First-principles data

r2SCAN+U run on MgCo2O3 (Immm, No. 71) finished: largest atomic moment = 2.59 μB, magnetisation = 0.00 T, lead of parallel spins over the best other order = -52 meV per magnetic atom
r2SCAN+U run on Mn2NbO6 (P42nm, No. 102) finished: largest atomic moment = 3.27 μB, magnetisation = 0.86 T, lead of parallel spins over the best other order = 10 meV per magnetic atom
r2SCAN+U+rVV10 run on Ga2SnVO4 (P3) (remark: the magnetic order is undecided) finished: largest atomic moment = 1.58 μB, magnetisation = 0.23 T, size of the spin polarisation at Fermi level = 24 %, lead of parallel spins over the best other order = 0.0 meV per magnetic atom
r²SCAN run on SrCaNd2Co4 (P3m1) (remark: 4f moments left out) finished: largest atomic moment = 1.71 μB, magnetisation = 0.03 T, size of the spin polarisation at Fermi level = 17 %, lead of parallel spins over the best other order = -39 meV per magnetic atom
HSE06 run on CaNi2O3(O2) (Pmmn, No. 59) finished: largest atomic moment = 0.83 μB, magnetisation = 0.00 T, lead of parallel spins over the best other order = -12 meV per magnetic atom
r²SCAN run on MnGa (Pmma, No. 51) finished: largest atomic moment = 3.52 μB, magnetisation = 0.00 T, size of the spin polarisation at Fermi level = 0.00 %, lead of parallel spins over the best other order = -60 meV per magnetic atom; vs measured: MnGa (L1_0, P4/mmm): saturation magnetisation = 0.78 T
r²SCAN run on SrCrCoPdP3 (Pc, No. 7) finished: largest atomic moment = 2.44 μB
r²SCAN run on cubic CoO (Fm-3m, No. 225) finished: largest atomic moment = 2.51 μB, magnetisation = 0.00 T; vs measured: ordered moment = 3.8 μB (rock salt, for Co)
r2SCAN+U run on SrGdMnRhO6 (P21, No. 4) (remark: the magnetic order is undecided) finished: largest atomic moment = 6.87 μB, magnetisation = 1.01 T, lead of parallel spins over the best other order = 1 meV per magnetic atom
r²SCAN run on MnCuP (R-3m, No. 166) finished: largest atomic moment = 3.64 μB, magnetisation = 0.00 T, lead of parallel spins over the best other order = -374 meV per magnetic atom
r2SCAN+U run on Hf3W6Si10O35 (C2, No. 5) (remark: the magnetic order is undecided) finished: largest atomic moment = 1.52 μB, magnetisation = 0.11 T, lead of parallel spins over the best other order = -16 meV per magnetic atom
r²SCAN run on Ti3Nb2Sb (P-3c1, No. 165) finished: largest atomic moment = 0.36 μB, magnetisation = 0.13 T, size of the spin polarisation at Fermi level = 3 %, lead of parallel spins over the best other order = 9 meV per magnetic atom